Simulation summary

Within RPBE//rev-vdW-DF2, the reaction H2* + Cl* → HCl* + H* on Al-terminated RuAl(100) precovered with 5.6 Cl per nm² (1.07 nm² cell) (remark: the search may have missed a lower arrangement of the layer) is found to have a reaction barrier referenced to the separately adsorbed reactants of 1.11 eV.
polar o-ZrO₂ with 12.5% of the cations replaced by Ti (on a (001) polar-phase template at +2% epitaxial strain, in its own energetically favored orientation, one Zr₂₈Ti₄O₆₄ quasirandom configuration) was studied in r²SCAN+rVV10, where its Q_Bader(Ti), mean equals 2.36 e, its Q_Bader(Zr), mean equals 2.69 e and its Q_Bader(O), mean equals -1.32 e.
Within r2SCAN, an O atom (bonded to 2 In and 1 Ga; to 3 In without the defect; 2.90 Å from the defect) at interstitial H (charge -1; as a hydroxyl; nearest metals Ga at 2.4 Å, In at 2.5 Å, In at 2.6 Å, In at 2.6 Å and In at 2.9 Å) in a-InGaO (In:Ga = 2:1) (remark: not checked against measurements; a learned potential made the glass; it may ionize in a larger cell; metals trap two of the electrons, and in HSE06 such forms are almost never as stable as charge +1; without the cell's charged background, about 0.2 eV higher per unit of positive charge; with the core hole its sign may differ) is found to have an initial-state ΔBE(O 1s) vs. the O mean in the defect-free film of -0.03 eV and an initial-state contribution to the O 1s binding energy shift, referenced to the same atom with no defect present of -0.15 eV.
Within r²SCAN+rVV10, a 3-atom Mn cluster on Pt(111) (lowest flat-lying form) is found to have a shortest Mn-Mn internuclear distance in the cluster of 2.91 Å, a nearest-neighbour distance to surface Pt of 2.50 Å, a Bader charge transfer from the cluster to the support (positive when the cluster loses electrons) of 2.19 e, a net spin magnetization of the cluster by Hirshfeld partitioning of 4.7 μ_B and an E_adh, frozen free-cluster reference (positive = bound) of 10.72 eV.
the reaction Ir(hfac)(CO)2* → Ir(CO)2* + hfac* on Ir(111) precovered with 11.2 Al per nm² (1.61 nm² cell, hfac: hexafluoroacetylacetonate) was studied in optB88-vdW//rev-vdW-DF2 (remark: the same calculation in rev-vdW-DF2 missed its lab check on clean surfaces' barriers; the surface itself rearranges; the search may have missed a lower arrangement of the layer; the saddle is mainly another motion than the bond's breaking; it binds differently on the clean surface; the clean surface's value is doubtful; further bonds break past the saddle), where its difference in gas-referenced transition-state energy between the covered and clean surfaces (covered − clean) equals -3.83 eV.
A Zn atom (bonded to 4 O; 3.59 Å from the defect) at an O vacancy (charge +2; the missing O was bonded to 1 In, 1 Ga and 1 Zn; nearest metals Ga at 2.2 Å, In at 2.5 Å, Zn at 2.6 Å, In at 3.1 Å and Ga at 3.5 Å) in amorphous In-Ga-Zn-O (In:Ga:Zn = 3:2:1) was studied in LAK on r²SCAN geometries (remark: such values missed their lab check; a learned potential made the glass), where its ⁶⁷Zn C_Q equals 16.3 MHz.
Within HSE06-D3(BJ)//r²SCAN+rVV10 with a ωB97M-V cluster correction, the reaction O-WF5* + MeNH2 → O-WF4(NHMe)* + HF (co-reactant's ligand exchange; following O-H* + WF6 → O-WF5* + HF; the grafted W is bonded to one O of the surface) on α-cristobalite SiO2(101) with 4.9 single silanols per nm² (1.63 nm² cell) (remark: r2SCAN+rVV10 missed its lab check on barriers; a higher saddle may lie on the way) is found to have an activation energy, taken as the largest minimum-to-saddle rise of 0.96 eV, a TS energy relative to isolated reactants of -0.05 eV, a barrier for the reverse step from an intermediate of 0.88 eV and an overall barrier for reaction and desorption, taken as the largest uphill energy difference from any earlier to any later state of 1.00 eV.
Si on Zr's site next to Si on Zr's site in monoclinic ZrO2 (P21/c) (charge +1, spin 1/2, about C1 symmetry, nucleus: O with 1 O at 2.13 Å and 3 Zr at 2.16 to 2.21 Å, with the most spin) was studied in r²SCAN on HSE06 geometries (remark: in a test radical the isotropic part was over 25% off the all-electron value), where its Fermi contact hyperfine coupling a_iso of ¹⁷O equals -105 MHz and its axial component of the ¹⁷O hyperfine tensor, (A∥ − A_iso)/2 equals -90.1 MHz.
the vapor-phase ligand metathesis of MoOF₄ with Al(C₂H₅)₃ giving MoO(C₂H₅)F₃ and Al(C₂H₅)₂F was studied in transition-state theory with Eckart tunneling on PBE0-D3(BJ)//ωB97X-D3(BJ) (remark: not checked against measurements; overstated, as the saddle lies below the reactants), where its log₁₀[k_∞(100 °C)/(cm³ molec⁻¹ s⁻¹)] equals -9.6, its log₁₀[k_∞(200 °C)/(cm³ molec⁻¹ s⁻¹)] equals -9.8, its log₁₀[k_∞(300 °C)/(cm³ molec⁻¹ s⁻¹)] equals -10.5 and its log₁₀[k_∞(400 °C)/(cm³ molec⁻¹ s⁻¹)] equals -11.1.
hafnium nitride (Fm-3m) was studied in r2SCAN (remark: not checked against measurements), where its bulk ballistic conductance per unit area along [1-10] at 300 K equals 1.15 ×10¹⁵ S/m².
gaseous Mn(CF3)(CO)5 (name: pentacarbonyl(trifluoromethyl)manganese) was studied in binary-encounter-Bethe (BEB) theory on Hartree-Fock orbitals with an ωB97M-V threshold (remark: not checked against measurements; its ionization threshold is unsure), where its total electron impact ionisation cross-section at 70 eV equals 18.2 Å², its total electron impact ionisation cross-section at 100 eV equals 19.4 Å², its total electron impact ionisation cross-section at 200 eV equals 17.7 Å², its total electron impact ionisation cross-section at 500 eV equals 11.6 Å² and its total electron impact ionisation cross-section at 1000 eV equals 7.39 Å².
Within r²SCAN+rVV10, a single Zn adatom on the Mo(211) surface (remark: this method missed its lab check on barriers; the slab's magnetism may be an artefact) is found to have an E_d (hopping, second easiest direction) of 1.123 eV and an exchange diffusion barrier with a surface atom of 1.687 eV.
antimony(III) telluride (R-3m) (tetradymite structure, (0001)[2-1-10] shear, other stresses relaxed) was studied in r²SCAN+rVV10, where its change in volume when sheared to 1.4% strain equals 0.0 %, its change in volume when sheared to 2.4% strain equals 0.2 %, its change in volume when sheared to 3% strain equals 0.3 %, its change in volume when sheared to 3.5% strain equals 0.3 %, its change in volume when sheared to 4.4% strain equals 0.6 % and its change in volume when sheared to 5.2% strain equals 0.9 %.
TiRuP (P-62m) ((11-20)-oriented single crystal, current in the (11-20) plane at 90° to [0001], completely diffuse boundary scattering at the surfaces) was studied in RPBE + a Boltzmann size-effect model (remark: not checked against measurements; its bulk resistivity comes from a calculation that missed its lab check; the phonons aren't converged; the lattice has imaginary phonons at 295 K in one or more functionals; the mean free path is too short for Boltzmann transport to be reliable), where its electrical resistivity as a 5 nm thin film at 295 K equals 825 μΩ cm, its electrical resistivity as a 10 nm thin film at 295 K equals 812 μΩ cm and its electrical resistivity as a 20 nm thin film at 295 K equals 806 μΩ cm.
Within r2SCAN, a silicon vacancy near the interface of SiO₂ with the (001) surface of relaxed Si₀.₅Ge₀.₅ (0.8 Å into the Si0.5Ge0.5 from interface 2, at a site bonded to 1 Ge + 2 O + 1 Si, Fermi level at the VBM of Si0.5Ge0.5, against Si) (remark: one site in one model; the defect moves or rebonds away from this site; not checked against measurements) is found to have a formation energy for a defect charge of -1 of 2.62 eV and a formation energy for a defect charge of -2 of 3.03 eV.
Al(CH3CH(CH2)CH3)(Me-amd) adsorbed on Al/Cu-terminated η2-CuAl(001) (axes b < c < a) (Me-amd: N,N'-dimethylacetamidinate) was studied in optB88-vdW//rev-vdW-DF2 (remark: the same calculation in rev-vdW-DF2 missed its lab check), where its formation energy ΔE_f with respect to solid aluminum and gaseous CH₄, NH₃ and H₂ equals 3.27 eV.